Calculated properties

With HSE06@PBE, we obtain for the indium monoiodide (010) surface in #63 (6.2 Å thick film) an EA of 2.5 eV. With DFT-LDA, we obtain for the Al1 Ga1 In1 Sb3 (11-20) surface in #156 (9.0 Å thick film) an EA of 4.0 eV. With HSE06@PBE, we obtain for the Al1 As3 Ga2 (010) surface in #44 (12.2 Å thick film) an EA of 3.8 eV. With rev-vdW-DF2, we obtain for a free-standing 2D crystal of S2 Sn1 Zn1 in #160 (4-layer stack) (remark: doubtful) an EA of 4.6 eV. Calculations on a free-standing 2D crystal of Mo3 S4 Se2 in #8 (2-layer stack) with HSE06@PBE (remark: doubtful) yield an EA of 3.3 eV. Calculations on the (11-20) surface of Cd4S3Se in P3m1 (6.4 Å film) with AM05 yield an EA of 3.9 eV. Calculations on the cristobalite-type boron arsenate (100) surface (4.6 Å thick film) with GGA-PBE yield an EA of 3.6 eV. Calculations on the Cd1 Hg1 S4 Zn2 (11-20) surface in #156 (4.0 Å thick film) with GGA-PBE yield an EA of 3.9 eV. With HSE06@PBE, we obtain for the aluminum orthotantalate (001) surface in #13 (9.8 Å thick film) an EA of 3.1 eV. Calculations on the (11-20) surface of Ga5PAs4 in R3m (6.0 Å film) with GGA-PBEsol yield an EA of 4.9 eV. With HSE06@PBE, we obtain for the Ge1 Se1 Sn2 Te2 (11-20) surface in #156 (4.3 Å thick film) an EA of 3.7 eV. Calculations on the hexagonal lanthanum oxysulphide (10-11) surface (12.4 Å thick film) with GGA-PBEsol yield an EA of 2.0 eV. With GGA-PBE, we obtain for the ferroelectric orthorhombic hafnium(IV) oxide (100) surface (7.9 Å thick film) an EA of 3.0 eV. In experiments on HfO2 (phase not stated), the electron affinity is 2.7 eV. With HSE06@PBE, we obtain for the zirconium(IV) silicate (110) surface in #216 (11.7 Å thick film) an EA of 3.8 eV. With r2SCAN meta-GGA, we obtain for the (110) surface of SnGe in F-43m (4.4 Å film, hydrogen-capped) an EA of 3.4 eV. With GGA-PBE, we obtain for the Pb2 S2 Se1 Sn1 (010) surface in #8 (6.4 Å thick film) an EA of 3.8 eV.